compound & space group & case & method & remark & result \\
\hline
MnZnSn & P4/nmm & on the lattice of MnZnGe & LDA & - & near-Fermi-level density of states (DOS, window half-width ≈ 0.2 eV) 0.628 states/eV per atom; spin polarization near the Fermi level -34.93 %; max. atomic spin moment ms 2.096 μB \\
SrCaO4 & C2 & - & vdW-DF2 & - & me* 1.37 m0 \\
Ag2HfBr6 & P-31m & - & vdW-DF2 & - & Voigt–Reuss–Hill shear modulus 4.68 GPa; Hill-averaged Young's modulus 12.74 GPa; elastic stiffness constant C11 31.18 GPa; elastic stiffness constant C12 17.85 GPa; elastic stiffness constant C13 6.38 GPa; elastic stiffness constant C33 20.98 GPa \\
Mg2SiGeSe6 & R3 & - & PET-OMAD-S (machine-learned potential) & - & incompressibility 61 GPa \\
B2NP & P-4m2 & +1.2% biaxial strain in the (110) plane & PBEsol & - & calculated VBM–CBM gap 1.0 eV \\
rocksalt LaO & - & +3% biaxial strain in the (001) plane & CHGNet 0.3.0 (machine-learned potential) & - & volume 18 Å³ per atom \\
Ge5SSe2Te2 & R3m & - & HSE06 & - & volume 23 Å³ per atom \\
YCrF6 & R-3 & - & PET-OMat-S (machine-learned potential) & without LO-TO splitting & highest Γ-point phonon frequency 607 1/cm \\
InGa3P2Sb2 & P3m1 & - & HSE06 & - & formation energy per atom -0.3 eV per atom \\
YSc2InN4 & Pmmm & +2.25% biaxial strain in the (010) plane & r2SCAN & - & volume 13 Å³ per atom \\
CdMgZn2Te4 & I-4 & - & PBEsol & - & incompressibility 44 GPa \\
CsRbTeF6 & P3 & +1% biaxial strain in the (0001) plane, other dimensions held & PBEsol & - & low-frequency dielectric constant 10 \\
Hg3ZnSe4 & R3m & - & PBEsol & - & volume 27 Å³ per atom \\
Ba4Au2AsP & P2/m & - & PBEsol & - & Voigt–Reuss–Hill shear modulus 14.24 GPa; Hill-averaged Young's modulus 36.70 GPa; Poisson's ratio (Voigt–Reuss–Hill average) 0.288; longitudinal acoustic velocity (polycrystalline average) 2.787 km/s; S-wave velocity of the polycrystalline material 1.520 km/s \\
SnSiGe2 & P3m1 & +1% biaxial strain in the (0001) plane & PET-OMat-S (machine-learned potential) & - & strain-induced change in total energy 2.112 meV/atom; mean in-plane normal stress in the tension-positive convention 1.295 GPa \\
CaZn3Bi2N6 & P1 & - & r²SCANh+SOC & - & volume 15 Å³ per atom \\